DFT results

Within r²SCAN+rVV10, SrAs(10-10) [P-62m] covered by PdTe2(0001) [P-3m1] (remark: this method failed a lab check: work of separation) is found to have a work of interfacial separation of 0.996 J/m^2.
Within r²SCAN+rVV10, TiO2(100) [P42/mnm] covered by AlTaO4(010) [Pbcn] is found to have a work of interfacial separation of 0.920 J/m^2, a minimum interfacial distance of 1.83 Å and an interfacial dipole of -0.341 eV.
PbS(100) [Fm-3m] covered by SrHBr(001) [P4/nmm], fit 2 was studied in r²SCAN+rVV10, where its work of interfacial separation equals 0.247 J/m^2, its minimum interfacial distance equals 3.57 Å and its interfacial dipole equals -0.0231 eV.
Within r²SCAN+rVV10, GaAs(100) [F-43m] covered by Gd3BiO3(100) [C2/m], fit 2 is found to have a work of interfacial separation of 1.07 J/m^2, a minimum interfacial distance of 1.90 Å and an interfacial dipole of -1.14 eV.
Within r²SCAN+rVV10, PdSb2(100) [Pa-3] covered by Li(110) [Im-3m] is found to have a work of interfacial separation of 1.76 J/m^2, a minimum interfacial distance of 2.55 Å and a Φ(Li) − Φ(PdSb2) of -1.37 eV.
BeTe(110) [F-43m] covered by NbAs(103) [I41md] was studied in r²SCAN+rVV10 (remark: this method failed a lab check: work of separation), where its work of interfacial separation equals 0.413 J/m^2.
CaS(100) [Fm-3m] covered by Ru2B3(10-12) [P63/mmc] was studied in r²SCAN+rVV10 (remark: this method failed a lab check: work of separation), where its work of interfacial separation equals 1.25 J/m^2.
Within r²SCAN+rVV10, Y3TaO7(110) [C2221] covered by MoTe2(0001) [P63/mmc] is found to have a work of interfacial separation of 0.518 J/m^2, a minimum interfacial distance of 3.24 Å and an interfacial dipole of -0.0920 eV.
Within r²SCAN+rVV10, ZrO2(101) [P42/nmc] covered by W2C(101) [Pbcn] (remark: this method failed a lab check: work of separation) is found to have a work of interfacial separation of 2.00 J/m^2.
Within r²SCAN+rVV10, SrS2(001) [I4/mcm] covered by ZnCl2(010) [Pna21], fit 2 is found to have a work of interfacial separation of 1.00 J/m^2, a minimum interfacial distance of 2.26 Å and an interfacial dipole of -0.0169 eV.
Hf2Si(101) [I4/mcm] covered by Ni3Sn4(100) [C2/m] was studied in r²SCAN+rVV10, where its work of interfacial separation equals 3.54 J/m^2, its minimum interfacial distance equals 2.24 Å and its Φ(Ni3Sn4) − Φ(Hf2Si) equals 0.800 eV.
Cu2GeS3(010) [Cc] covered by TbHg(110) [Pm-3m] was studied in r²SCAN+rVV10 (remark: this method failed a lab check: work of separation), where its work of interfacial separation equals 2.25 J/m^2.
Within r²SCAN+rVV10, bilayer ZrS3 (remark: this method failed a lab check: work of separation) is found to have an interlayer separation energy of 0.321 J/m^2.
Within r²SCAN+rVV10, P-3m1 TiSe2(0001) on Pbcn V2C(111) is found to have a work of interfacial separation of 2.27 J/m^2, a minimum interfacial distance of 2.35 Å and a Φ(TiSe2) − Φ(V2C) of 1.72 eV.
Ni2In3(01-11) [P-3m1] covered by Ru(10-10) [P63/mmc], fit 2 was studied in r²SCAN+rVV10, where its work of interfacial separation equals 3.27 J/m^2, its minimum interfacial distance equals 2.33 Å and its Φ(Ru) − Φ(Ni2In3) equals 0.544 eV.
SrF2(110) [Fm-3m] covered by InP(110) [F-43m], fit 4 was studied in r²SCAN+rVV10, where its work of interfacial separation equals 0.378 J/m^2, its minimum interfacial distance equals 2.12 Å and its interfacial dipole equals 2.22 eV.